Simulation summary

| Compound | Space group | System | measured | Theory | Remark | Result |
|---|---|---|---|---|---|---|
| Ta2O5 | Cmmm | - | Ta2O5 (phase not stated): formation enthalpy -2062 kJ/mol | DFT (LDA) | doubtful: it includes the strain energy of another functional's geometry | formation energy from the elements -3.2 eV/atom |
| AuPdSn2 | P-3m1 | - | - | DFT (r2SCAN) | doubtful: it includes the strain energy of another functional's geometry | formation energy from the elements -0.3 eV/atom |
| HfZrSn2Se8 | - | sheet, -2.4% uniaxial strain along a shortest lattice vector | - | DFT (LDA) | - | 2D uniaxial stress σ (positive in tension) -0.766 N/m |
| PbSnO₂ | - | two-dimensional crystal, +1.6% biaxial strain in its plane | - | SevenNet-l3i5 (machine-learned potential) | - | strain energy E_s 3.371 meV per atom; average in-plane stress σ_2D (+ tensile, − compressive) 0.835 N/m |
| MnFe | P4/mmm | - | - | PET-OMat-S (machine-learned potential) | - | mean atomic volume 11 Å³ per atom |
| NiCu₂ | I4/mmm | +0.8% biaxial strain in the (001) plane | - | MEAM (force field) | - | strain energy E_s 0.735 meV per atom; avg. in-plane stress (+ = tension) 1.239 GPa |
| Mo₃SiC₄ | P4̄3m | - | - | TPSS | - | mean atomic volume 12 Å³ per atom |
| HfWO4 | Cmmm | -3% uniaxial strain along [001] | - | DFT (r2SCAN) | - | mean atomic volume 12 Å³ per atom |
| TiNbMo₂ | Imm2 | +0.8% biaxial strain in the (001) plane | - | PET-OMat-S (machine-learned potential) | - | mean atomic volume 17 Å³ per atom |
| Sb₂SSeI₂ | - | two-dimensional crystal | - | PBE+D3(BJ) | - | ionization potential (IP) 6.0 eV |
| Li₃LaPSb | P3m1 | - | - | DFT (PBE) | - | hole effective mass (harmonic mean over directions) 0.303 m0; shear modulus (VRH average) 33.06 GPa; Young's modulus E in the Hill approximation 80.45 GPa; c11 100.7 GPa; c12 19.22 GPa |
| ordered Cd₀.₂Zn₀.₈Se | I4̄m2 | -3% biaxial strain in the (100) plane | - | DFT (PBEsol) | - | mean atomic volume 23 Å³ per atom |
| CsCl-type NaBr | Pm-3m | - | - | DFT (PBEsol) | - | total energy with respect to the NaCl-type structure 129.6 meV per atom |
| beta-tin(IV) nitride | - | - | Sn3N4 (γ, spinel, Fd-3m): shear modulus 64 GPa (nanoindentation) | PET-OMat-S (machine-learned potential) | - | shear modulus (VRH average) 29.45 GPa; Young's modulus E in the Hill approximation 81.09 GPa; c11 149.4 GPa; c12 98.64 GPa; c13 64.86 GPa; c33 240.0 GPa |
| ordered Ni₂Ge₀.₅Sn₀.₅ | P6̄m2 | at 2.5 GPa | - | r²SCAN+rVV10 | - | density of states within about 0.2 eV of the Fermi energy 0.583 states/eV per atom |
| RuRhAl₂ | P4/mmm | -2% uniaxial strain along [110] | - | TPSS | - | density of states within about 0.2 eV of the Fermi energy 0.401 states/eV per atom; avg. Fermi velocity v_F 5.606 10⁵ m/s |